With DFT (r2SCAN), we obtain for a Ga atom (bonded to 5 O; to 4 O without the defect; 3.33 Å from the defect) at an O vacancy (charge +2; the missing O was bonded to 1 Ga and 2 Zn; nearest metals Zn at 2.2 Å, Zn at 2.4 Å, Ga at 2.5 Å, Ga at 2.7 Å and Ga at 2.7 Å) in amorphous phase of InGaZnO4 (270 K/ps quench) (remark: not checked against measurements; a learned potential made the glass; includes a lasting rearrangement of the glass; without the cell's charged background, about 0.2 eV higher per unit of positive charge; with the core hole its sign may differ) an initial-state Ga 1s binding-energy shift (relative to its element's mean in the defect-free film) of 0.01 eV and an initial-state Ga 1s binding-energy shift (relative to the same atom without the defect) of 0.21 eV. With optB88-vdW//r2SCAN+rVV10, we obtain for the reaction MoCl5 → MoCl5* (between the inhibitors) at a full inhibitor layer of ethanol (bound by EtOH → C2H5O* + ½ H2; 5.7 per nm²) on Ru (0001), bare (1.57 nm² periodic slab model) (remark: not checked against measurements; the inhibitors move aside, over an unknown barrier) a reaction energy (from the separated reactants to the adsorbed products) of -2.29 eV. With B3LYP-D4/C-PCM, we obtain for the first transition state in the aqueous cleavage of the Si-O bond of Si(OSiH3)2(OH)-OSiH3 (a cluster model of SiO2) by OH⁻ with N(CH3)4⁺ (3 further explicit waters, etchant at 1 mol/L, its parts already together, associative path; at this point: Si-O forms and H transfer) a Si-O distance (bond to the leaving group) of 1.669 Å, a magnitude of the imaginary frequency of 186 cm-1, a Si-O distance (forming bond) of 2.407 Å and an angle between the forming bond and the bond to the leaving group of 176 degrees. Calculations on a loss peak (mostly the symmetric C-H stretch of CH3 bonded to C) in the infrared difference spectrum (after less before, reacting groups only, field normal to the surface, 20 cm-1 line width) of the step O-H* + O-Hf(NEtMe)3* → (O)2Hf(NEtMe)2* + HNEtMe (earlier: Hf(NEtMe)4 binds at O-H and loses NEtMe as HNEtMe) on amorphous SiO2 surface with 4.1 OH groups per nm² (slab model with a cell area of 1.5 nm²) with r2SCAN+rVV10 (remark: not checked against measurements; one small patch, and a learned potential made the glass; the product may have lower forms) yield an infrared intensity lost (per cell, as that of one line of the same height) of 8.8 km/mol. With hybrid DFT (HSE06), we obtain for the in-layer Pt interstitial defect in free-standing ML 1T-PtSe2 (remark: the same atoms are lower as another defect; such values missed their lab check) a transition level above valence band (+1/0) of 0.37 eV, a transition level below conduction band (+1/0) of 1.61 eV, a transition level relative to the vacuum level (+1/0) of -5.76 eV, a transition level above valence band (0/-1) of 1.57 eV, a transition level below conduction band (0/-1) of 0.41 eV and a transition level relative to the vacuum level (0/-1) of -4.56 eV. With harmonic transition-state theory on rev-vdW-DF2, we obtain for the reaction Al(CH3CH(CH2)CH3)3Cl* + Ir(CO)3* → Al(CH3CH(CH2)CH3)2Cl* + Ir(CH3CH(CH2)CH3)(CO)3* on Al/Ir-terminated IrAl(110) (remark: this method missed its lab check on barriers; an adsorbate has partly split; the barrier may be far too high, as the path may not begin at the reactant's lowest pose; the path may not begin at the reactant's pose) a log10 of the backward rate constant in s⁻¹ (300 °C, per site at unit coverages) of -10.8. Calculations on the reaction 3 Mo(CO)6(g) + 2 SiH2Cl2(g) → Mo3Si(s) + SiCl4(g) + 18 CO(g) + 2 H2(g) with rev-vdW-DF2 (remark: this method missed its lab check, putting depositions too far uphill) yield an electronic reaction energy of 13.82 eV, a reaction free energy with each gas at 1 bar (200 °C) of 2.19 eV, a reaction free energy with each gas at 1 bar (300 °C) of -0.01 eV and a reaction free energy with each gas at 1 bar (400 °C) of -2.18 eV. Calculations on an O atom (bonded to 3 Ga; 3.43 Å from the defect) at an O vacancy (charge +2; the missing O was bonded to 3 Ga; nearest metals Ga at 2.4 Å, Ga at 2.4 Å, Ga at 3.0 Å, Ga at 3.2 Å and Ga at 3.5 Å) in amorphous Ga2O3 with DFT (r2SCAN) (remark: such values missed their lab check; a learned potential made the glass; includes a lasting rearrangement of the glass) yield a quadrupole coupling C_Q of ¹⁷O of 6.05 MHz and a field-gradient asymmetry η of 0.47. With transition-state theory on optB88-vdW//r2SCAN+rVV10, we obtain for the reaction NH2* + BuSH → SBu* + NH3 (BuSH = butanethiol) on aminated monoclinic HfO2(001) with 3.8 × 10¹⁴ cm⁻² bridging NH2 and 3.8 × 10¹⁴ cm⁻² bridging OH (in-plane cell area 1.06 nm², pressure of the gas 10 Pa) (remark: r2SCAN+rVV10 missed its lab check on sticking probabilities; the slab has a lower form) a Arrhenius activation energy of the reaction from the adsorbed state (250 °C) of 0.45 eV, a log10 of the rate constant of the reaction from the adsorbed state in s⁻¹ (250 °C) of 8.2, a log10 of the reverse rate constant in s⁻¹ (250 °C) of 11.1 and a log10 of the reaction probability per collision (250 °C) of -2.3. Calculations on Ti(N(CH3)2)2Cp adsorbed on N/Ti-terminated TiN(100) with r2SCAN+rVV10//rev-vdW-DF2 (remark: the same calculation in rev-vdW-DF2 missed its lab check) yield a formation energy (against Ti(s), CH4(g), NH3(g) and H2(g)) of 6.33 eV. With optB88-vdW//rev-vdW-DF2, we obtain for cyclo-C(CHCH3)CHCHCHCH_ads at the Ir(111) surface (remark: the same calculation in rev-vdW-DF2 missed its lab check) an adsorption energy (negative if bound) of -3.48 eV and a formation energy (against CH4(g) and H2(g)) of 4.73 eV. With scalar-relativistic r2SCAN, we obtain for a free pair of neutral magnesium and tin atoms (lowest electronic state found, unrestricted calculation) an expectation value of S² (1.1 Å apart) of 2.01, an expectation value of S² (1.2 Å apart) of 2.01, an expectation value of S² (1.3 Å apart) of 2.01, an expectation value of S² (1.4 Å apart) of 2.04, an expectation value of S² (1.5 Å apart) of 2.05 and an expectation value of S² (1.6 Å apart) of 2.06. Calculations on layered hexagonal AlN alloyed with Gd (16.7% of the cation sublattice), flat layers imposed (in-plane lattice fixed to that of wurtzite (0001) at +2% biaxial strain, one Al40Gd8N48 special quasirandom structure) with HSE06 on r2SCAN+rVV10 geometries (remark: not checked against measurements; 4f levels left out) yield a highest filled level relative to the wurtzite film's (aligned at the anions) of 1.12 eV and a lowest empty level relative to the wurtzite film's (aligned at the anions) of -0.25 eV. Calculations on the hydroxylated MgO(111) surface (13.1 bridging OH per nm²) after substitution of 1.1 OH per nm² with Cl (in-plane supercell area: 0.92 nm2) with rev-vdW-DF2//r2SCAN+rVV10 yield a shift of the vacuum level from the unmodified surface (against the potential deep in the slab) of 0.91 eV. Calculations on a Ga atom (with a share of the trapped electrons; neighbours O at 1.83, 1.86 and 1.92 Å; nearest metal Ga at 2.40 Å; 1.61 Å from the defect) at an O vacancy holding one H (charge -1; as H on metal; the missing O was bonded to 3 Ga; nearest metals Ga at 1.6 Å, Ga at 1.8 Å, Ga at 2.1 Å, Ga at 3.4 Å and Ga at 3.6 Å) in amorphous oxide with a metal composition of In:Ga:Zn = 1:3:2 with LAK on r2SCAN geometries (remark: such values missed their lab check; a learned potential made the glass; metals trap two of the electrons, and in HSE06 such forms are almost never as stable as charge +1) yield a quadrupole coupling C_Q of ⁷¹Ga of -25.6 MHz and a field-gradient asymmetry η of 0.59. With PBE0-D3(BJ), we obtain for the gas-phase reaction In(OMe)3 → InH(OMe)2 + HCHO (remark: not checked against measurements) a reaction enthalpy at 298 K of 93.3 kJ/mol and a reaction entropy at 298 K and 1 bar of 157 J/(mol K). Calculations on gaseous InH2I (name: dihydridoiodoindium) with ωB97M-V//ωB97X-D3(BJ) (remark: not checked against measurements) yield a vertical ionization energy of 9.35 eV, an adiabatic ionization energy of 8.91 eV and an adiabatic electron affinity of 1.20 eV. With PBE0-D3(BJ), we obtain for gaseous WI2 a W-I distance (centre to ligand) of 2.595 Å, an intrinsic atomic orbital charge on the central W of 0.59 e and a Bader charge on the central W of 0.89 e. Calculations on Cl-doped Rh Σ5 (210)[001] symmetric tilt grain boundary (fcc) (area per solute atom of 0.81 nm²) with DFT (r2SCAN) (remark: only its sign was checked against measurements; the host has moments that may be an artifact) yield a Rice-Wang change in the work of separation per solute atom (negative if embrittling) (solute at its most stable site on either fracture surface) of -3.83 eV and a change in the work of separation per area (solute at its most stable site on either fracture surface) of -0.76 J/m². With r2SCAN on HSE06 geometries, we obtain for interstitial H in Si2N2O [Cmc21] (charge 0, spin 1/2, about Cs symmetry, nucleus: N with 3 Si at 1.72 to 1.73 Å, 2.92 Å from the atom with the most spin, mean of 2 alike) (remark: this charge is never the stable one; in a test radical the isotropic part was over 25% off the all-electron value) an isotropic ¹⁴N hyperfine coupling a of 0.40 MHz and an axial ¹⁴N hyperfine coupling b (A∥ = a + 2b) of 0.53 MHz. With harmonic transition-state theory on RPBE//rev-vdW-DF2, we obtain for the dissociation of adsorbed SiH3SiH2SiH2 into adsorbed SiH3SiH2 and SiH2 on the Si-terminated NbSi2(10-12) surface a log10 of the forward rate constant in s⁻¹ (200 °C) of 11.0, a log10 of the forward rate constant in s⁻¹ (300 °C) of 11.6, a log10 of the forward rate constant in s⁻¹ (400 °C) of 11.9 and a log10 of the backward rate constant in s⁻¹ (300 °C, per site at unit coverages) of 6.9. With r2SCAN-D4/SMD//B3LYP-D4, we obtain for aqueous In-Sb scission with HBr as the etching species (In(OH)2(H2O)-SbH2 cluster for InSb) (adduct-free direct pathway, 1 M etchant as a preformed complex, 3 added explicit waters) (remark: this method missed its lab check; includes the metal's uptake of water; the metal may hold too few waters) a Gibbs energy of the reactant complex relative to the separated reactants (25 °C) of -53.2 kJ/mol, a Gibbs energy of the first transition state relative to the separated reactants (H transfer, 25 °C) of 55.9 kJ/mol, a Gibbs energy of the intermediate relative to the separated reactants (with the bond whole and no new group other than water on the metal, 25 °C) of 38.8 kJ/mol, a Gibbs energy of the second transition state relative to the separated reactants (In-Br forms and In-Sb breaks, 25 °C) of 55.1 kJ/mol and a Gibbs energy of the product complex relative to the separated reactants (25 °C) of 5.6 kJ/mol. Calculations on the elementary step AlBrI3* → AlI3* + Br* at the Al/Sc-terminated (111) surface of Al3Sc with harmonic transition-state theory on RPBE//rev-vdW-DF2 (remark: a lower path, on which other bonds change too, may exist) yield a log10 of the forward rate constant in s⁻¹ (200 °C) of 4.0, a log10 of the forward rate constant in s⁻¹ (300 °C) of 5.6, a log10 of the forward rate constant in s⁻¹ (400 °C) of 6.7 and a log10 of the backward rate constant in s⁻¹ (300 °C, per site at unit coverages) of -0.9. With DFT (r2SCAN), we obtain for a Zn atom (neighbours O at 1.97, 2.02 and 2.06 Å; H at 1.62 Å; nearest metal Zn at 2.69 Å; 1.62 Å from the defect) at interstitial H (charge -1; as H on metal; nearest metals Zn at 1.6 Å, Zn at 1.7 Å, Zn at 3.2 Å, Zn at 3.2 Å and Zn at 3.2 Å) in amorphous gallium-zinc oxide (1:5 Ga:Zn) (remark: not checked against measurements; a learned potential made the glass; usually not the lowest form at this charge; without the cell's charged background, about 0.2 eV higher per unit of positive charge; with the core hole its sign may differ) an initial-state Zn 1s binding-energy shift (relative to its element's mean in the defect-free film) of 0.57 eV and an initial-state Zn 1s binding-energy shift (relative to the same atom without the defect) of -0.02 eV. Calculations on an O atom (bonded to 2 Ga and 1 Zn; 2.87 Å from the defect) at interstitial H (charge -1; as a hydroxyl; nearest metals Zn at 2.5 Å, Zn at 2.5 Å, Zn at 2.5 Å, Ga at 3.2 Å and Ga at 3.2 Å) in amorphous oxide with a metal composition of In:Ga:Zn = 1:2:1 with DFT (r2SCAN) (remark: such values missed their lab check; a learned potential made the glass; metals trap two of the electrons, and in HSE06 such forms are almost never as stable as charge +1; includes a lasting rearrangement of the glass) yield a quadrupole coupling C_Q of ¹⁷O of 5.01 MHz and a field-gradient asymmetry η of 0.51. Calculations on a SrMoO3/t-PbTiO3 (P4mm)/SrMoO3 (001) junction with MoO2-terminated electrodes at zero bias (short circuit) (17 cation planes thick, ending in PbO, cubic perovskite SrMoO3 strained to fit the film, abrupt single-domain model, at the interface that the polarization points toward) with r2SCAN+rVV10 (remark: not checked against measurements) yield a distance from the film's outermost cations to the electrode's first plane of 2.11 Å, a buckling of the electrode's first plane of 0.01 Å, a Bader charge of the nearer half of the electrode of -0.73 e/nm², a mean Bader charge of the film's outermost O of -1.23 e and a greatest height of the film's O beyond its outermost cations of 0.01 Å. Calculations on a 2-atom Pd cluster on Mo(110) (lowest form found, unreacted with the surface) with r2SCAN+rVV10 (remark: this method missed its lab check) yield a binding energy per atom against isolated adatoms (positive if bound) of 0.06 eV, an energy to detach one atom as an isolated adatom of 0.12 eV and a binding energy per atom against free atoms (positive if bound) of 4.87 eV. With r2SCAN+rVV10, we obtain for one Cu ad-atom on Cu(111) covered by 1.0 ML of pseudomorphic Ir (remark: this method missed its lab check on metal adatoms; probably depends on the cell's size; the added element's arrangement is assumed) an adsorption energy from the free atom (negative if bound) of -3.881 eV. With ωB97M-V//r2SCAN+rVV10, we obtain for the reaction Al* + 3 F* + 2 NMe3(g) → AlF3(NMe3)2(g) at the added Al atom (originally bonded to 5 F) on α-AlF3(01-12) carrying one AlF3 adspecies (in-plane supercell area: 1.92 nm2) (remark: not checked against measurements) an overall reaction energy per atom removed of 0.21 eV. With ωB97M-V/SMD//B3LYP-D4 with no outer waters, we obtain for [AgCl(H2O)2] in aqueous solution (distorted T-shaped, singlet) a HOMO energy of -9.413 eV, a LUMO energy (may be a diffuse state) of 0.415 eV, a continuum solvation energy of -122.5 kJ/mol and a dipole moment of 13.39 D. Calculations on interstitial oxygen near the interface between amorphous HfO2 and the underlying amorphous InGaZnO4 (distance to interface 1 = 1.4 Å, in a-InGaZnO4, CN(O) = 1 at q = +2, CN(Ga) = 1 and CN(Zn) = 3 at q = -2) with TASK (remark: one site in one model; one charge is only metastable; the glass itself may hold the carrier; the defect moves or rebonds away from this site; the same calculation in HSE06 missed its lab check) yield a transition level above valence band of amorphous InGaZnO4 (+1/0) of -0.13 eV. Calculations on the F_i-V_Ga complex in alpha-gallium mononitride (charge +1, spin 3/2, about C3v symmetry, nucleus: Ga with 4 N at 1.93 to 1.94 Å, 1.93 Å from the atom with the most spin, mean of 3 alike) with PBEsol on HSE06 geometries (remark: a state with opposed spins is lower; the ground state is unsure; the isotropic part lacks core polarization) yield an isotropic ⁶⁹Ga hyperfine coupling a of -30.4 MHz and an axial ⁶⁹Ga hyperfine coupling b (A∥ = a + 2b) of 1.32 MHz.